DFT results

According to rev-vdW-DF2, BiSbSSe2 [No. 8] has a formation energy of -0.35 eV/atom. At the DFT-LDA level, a (11-20) slab of AuIn2SnBi [No. 156] (9.0 Å film) (remark: doubtful) shows a density of states within about 0.2 eV of the Fermi level of 0.392 states/eV per atom. At the GGA-PBEsol level, BaSrSnGe [No. 5] shows a volume of 33.0 Å³/atom. At the HSE level, a (110) slab of SnPtGe [No. 216] (4.4 Å film) (remark: doubtful) shows a work function of 4.51 eV. At the PBE0@PBE level, the (110) surface of zinc-blende CdSe [F-43m] (6.5 Å film) shows an electron affinity of 3.61 eV. Experiment gives CdSe (hexagonal, P63mc) an electron affinity of 4.95 eV. According to r²SCAN, Cu4Hg2Si2S4TeSe3 [P1] (remark: doubtful: the gap is so narrow that the bands may be inverted) has a hole mass (harmonic mean over directions) of 0.379 m_e. According to HSE, Mg2Pt4Pd2B [No. 139] (remark: doubtful: it includes the strain energy of another functional's geometry) has a formation energy of -0.81 eV/atom. According to r2SCAN+rVV10, Ca3CoIn3Sn2 [No. 189] has a density of states within about 0.4 eV of the Fermi level of 0.455 states/eV per atom. At the GGA-PBEsol level, Mo5WGe6Si6 [No. 38] shows a volume of 14.1 Å³/atom. At the HSE level, a (111) slab of Sc2Rh6B [No. 225] (9.1 Å film) (remark: doubtful: it includes the strain energy of another functional's geometry) shows a surface energy of 2.23 J/m2. At the SCAN+rVV10 level, SnPbSeTe [No. 5] shows a formation energy of -0.36 eV/atom. At the HSE level, a (001) slab of V3Mo [No. 63] (4.3 Å film) (remark: doubtful: it includes the strain energy of another functional's geometry) shows a surface energy of 2.86 J/m2. At the HSE03 level, Nb5Mo4Al [No. 123] shows a computed band gap of 0.00 eV. According to vdW-DF-cx, CsRbNbCl4Br2 [No. 119] has a density of states within about 0.4 eV of the Fermi level of 0.767 states/eV per atom, a shear modulus (Hill average) of 10.85 GPa, a Young's modulus (Hill average) of 27.37 GPa, an energy of mixing from Rb2NbCl4Br2 and Cs2NbCl4Br2 in the I4/mmm structure of 1.802 meV/atom, a Poisson's ratio (Hill average) of 0.262 and a longitudinal speed of sound in a polycrystal of 2.928 km/s. At the r²SCAN level, K2BaMo2O8 [No. 166] shows a lattice constant a of 6.002 Å and a lattice constant c of 21.41 Å. At the HSEsol level, a neutral vacant lead site in a sheet of BaPbI (24-atom cell) (remark: doubtful) shows a net spin moment of the cell of 2 μB.